Within MACE-MPA-0 (machine-learned potential), tetragonal SrCaNb2O6 (P4/mmm) is found to have a formation energy per atom of -2.9 eV/atom.
Within r²SCAN, Pb2ZrTiO6 (Fm-3m) is found to have a mean atomic volume of 13 A^3/atom.
Within PBEsol, cubic TaNbCr4 (F-43m) is found to have a lattice constant a of 6.859 angstrom, a D_calc of 9.917 g cm⁻³ and an average nearest-neighbor distance of 2.565 angstrom.
A sheet of SnS was studied in LDA, where its hole conductivity effective mass (directional harmonic mean) equals 0.145 m_e and its mean 2D Young's modulus equals 36.96 N/m.
Ru2Pd3Si10 (I4/mmm) was studied in LDA, where its D_calc equals 5.845 g cm⁻³, its average nearest-neighbor distance equals 2.426 angstrom, its lattice constant a equals 3.986 angstrom, its cell parameter along the c axis equals 28.68 angstrom and its mean distance d_avg of the 8 nearest atoms from the Pd site equals 2.475 angstrom.
monoclinic Ta3VO8 (P2/m) (biaxially strained by -2% in the (001) plane) was studied in CHGNet 0.3.0 (machine-learned potential), where its mean atomic volume equals 12 A^3/atom.
MnFeCo3Ni3 (R-3m) was studied in PBE (remark: doubtful: it includes the strain energy of another functional's geometry), where its formation energy per atom equals 0.0 eV/atom.
monoclinic TiTa2W3 (P2/m) (biaxially strained by +2.4% in the (100) plane) was studied in PBEsol, where its mean density of states in a window of roughly ±0.2 eV centred on EF equals 1.027 states/eV per atom, its strain energy equals 21.03 meV/atom and its average in-plane stress (σxx + σyy)/2 (tensile > 0) equals 8.392 GPa.
Within PBE, wolframite-type ScTaO4 (under uniaxial strain of -1% in the [100] direction) is found to have a strain energy of 0.640 meV/atom and a uniaxial stress (tension positive) of -1.540 GPa.
trigonal Hf2ZrS6 (P-3m1) (under uniaxial strain of +0.75% in the [1-100] direction) was studied in PBE+D3(BJ), where its calculated band gap equals 0.7 eV.
orthorhombic CaFe2O4 (Cmcm) (under uniaxial strain of -1% in the [001] direction) was studied in PBEsol, where its net magnetic moment μ equals 1.0 μ_B/atom.
MgAl2CGe (P3m1) (-2.4% uniaxial strain along [0001]) was studied in r²SCAN, where its mean atomic volume equals 15 A^3/atom.